DFT results

Formula; Case; Functional; Remark; log₁₀ of the first-order rate constant for reaction from the adsorbed state, in s⁻¹, at 100 °C; log₁₀ of the first-order rate constant for reaction from the adsorbed state, in s⁻¹, at 200 °C; log₁₀ of the first-order rate constant for reaction from the adsorbed state, in s⁻¹, at 300 °C; log₁₀ of the first-order rate constant for reaction from the adsorbed state, in s⁻¹, at 400 °C
α-quartz SiO₂(101̄0) with 7.6 vicinal silanols per nm²; reaction O-H* + AlMe3 → O-AlMe2* + CH4 (first ligand exchange), 1.31 nm² slab cell; transition-state theory on r²SCAN+rVV10; this method missed its lab check on barriers; 8.0; 8.9; 9.5; 10.0